BaSrCuZn intermetallic (R3m)
functional: r2SCAN+D3(BJ)-ATM
density of states N(E) averaged over approximately E$_F$ ± 0.2 eV: 0.837 states/eV per atom

BaAsF (Cmcm), biaxially strained by -2% in the (001) plane
functional: DFT-HSE06
calculated energy band gap: 0.00 eV

MoS2 (P42/mnm)
functional: DFT-HSE06
softest optical mode frequency at q = 0 (negative if unstable): -56.73 cm^-1

BeAg2SnS4 (I-4)
functional: DFT-PBEsol
E$_{form}$: -0.46 eV/atom

CoP2O6 (P-31m), on the lattice of CoAs2O6
functional: DFT-PBEsol
remark: without LO-TO splitting
highest Γ-point phonon frequency: 763 cm^-1

Cu2ZnSnS4 (I-4), -4.5% uniaxial strain along [001], other dimensions held
functional: DFT-r2SCAN
average nearest-neighbour interatomic distance: 2.287 Å
shortest Cu–neighbor distance in the first coordination shell: 2.263 Å
longest Cu bond length in the first coordination shell: 2.264 Å

LiSbS (C2/m), at 3 GPa
functional: DFT-HSE06
remark: doubtful
calculated minimum direct band gap: 0.679 eV

ZrNiCuAl (P-6m2)
functional: WC
E$_{form}$: -0.52 eV/atom

anti-ReO3 Cu$_3$N, biaxially strained by +1.6% in the (110) plane
functional: DFT-r2SCAN
energy relative to the unstrained structure: 3.608 meV atom⁻¹
mean in-plane stress σ$_∥$ (positive = tensile): 2.622 GPa

C2BiSbO6 (R3m)
functional: DFT (LDA)
E$_{form}$: -1.35 eV/atom

Cu$_2$Te$_2$S (C2/m)
functional: HISS+SOC
mean atomic volume: 22.9 Å³ per atom

SrCo3Ga2 (P6/mmm)
functional: DFT-HSE06
density of states N(E) averaged over approximately E$_F$ ± 0.4 eV: 0.267 states/eV per atom
degree of spin polarisation around E$_F$: 50.98 %
highest spin magnetic moment among all atomic sites: 1.879 μ_B

lithium gallium scandium oxide Li$_2$GaScO$_4$ (I-4)
functional: MACE-MPA-0 (machine-learned potential)
elastic constant C$_{44}$: 60.88 GPa
Poisson's ratio (Voigt–Reuss–Hill average): 0.294

FeIr$_2$Cd$_3$ intermetallic (P4/mmm), in the FeIr$_2$Al$_3$ lattice
functional: r2SCAN+SOC
density of states N(E) averaged over approximately E$_F$ ± 0.2 eV: 0.450 states/eV per atom
highest spin magnetic moment among all atomic sites: 2.585 μ_B
maximum on-site orbital magnetic moment (absolute value): 0.080 μ_B

Ti$_5$Rh$_3$ intermetallic (P4/mmm)
functional: DFT-r2SCAN
calculated energy band gap: 0.00 eV

antiperovskite La3InO (Pm-3m), +2.25% uniaxial strain along [110]
functional: DFT-HSE06
mean atomic volume: 26.5 Å³ per atom

Co4RuWSi4 (Cmmm)
functional: DFT (LDA)
density of states N(E) averaged over approximately E$_F$ ± 0.4 eV: 0.910 states/eV per atom

Li$_5$Pd intermetallic (P-62m)
functional: PET-MAD-S 1.6 (machine-learned potential)
G$_{VRH}$: 12.50 GPa
isotropic Young's modulus in the Voigt–Reuss–Hill (VRH) scheme: 32.86 GPa
elastic constant C$_{11}$: 43.01 GPa
elastic constant C$_{12}$: 24.00 GPa
elastic constant C$_{13}$: 17.32 GPa
elastic constant C$_{33}$: 62.75 GPa

Si$_3$Se$_4$ (Pbam), uniaxially strained by +0.8% along [010]
functional: DFT-r2SCAN
remark: without LO-TO splitting
highest Γ-point phonon frequency: 387 cm^-1

SnHfSe$_2$Te$_2$ (P-3m1)
functional: optB88-vdW
remark: without LO-TO splitting
highest Γ-point phonon frequency: 198 cm^-1

tantalum titanium nitride TaTiN$_2$ (P31m)
functional: HISS
mean atomic volume: 10.7 Å³ per atom

Zn$_3$CaSeTe$_3$ (R3m), biaxially strained by +0.8% in the (0001) plane
functional: DFT (LDA)
energy relative to the unstrained structure: 1.018 meV atom⁻¹
mean in-plane stress σ$_∥$ (positive = tensile): 0.699 GPa

ordered KNa$_{0.5}$Li$_{0.5}$ZnSe$_2$ (C222), in the K$_2$NaLiZn$_2$Te$_4$ lattice
functional: DFT-r2SCAN
softest optical mode frequency at q = 0 (negative if unstable): -31.17 cm^-1
average electronic part of the relative permittivity: 4.456
orientationally averaged refractive index in the long-wavelength limit: 2.111

LaC$_3$O$_6$H$_3$ (R3m)
functional: DFT-HSE06
calculated energy band gap: 6.12 eV